Simulation summary

* orthorhombic Nb₈C₃N₃ in C222: PBEsol (remark: doubtful: it includes the strain energy of another functional's geometry) alloy formation enthalpy from the I4/mmm parent compounds Nb₄N₃ and Nb₄C₃ 7.677 meV atom⁻¹
* orthorhombic Nb₈CN₅ in C222: PW91 (remark: doubtful: it includes the strain energy of another functional's geometry) alloy formation enthalpy from the I4/mmm parent compounds Nb₄N₃ and Nb₄C₃ 1.458 meV atom⁻¹